Computed values

Q: What does r2SCAN give for an additional He atom in a-Ti37Al27C36 (in one cell, at the most stable site, with nearby atoms Ti 1.99, C 2.57, C 2.63 Å away) (remark: a most stable site has a host atom moved to another place, and a lower one may have been missed; a learned potential made the glass)?
A: The ν_min of the three He modes (host fixed) is 309 cm-1, the He local vibrational mode (LVM) frequency (middle of three, fixed host) is 337 cm-1 and the He vibrational frequency (frozen host, highest of three modes) is 537 cm-1.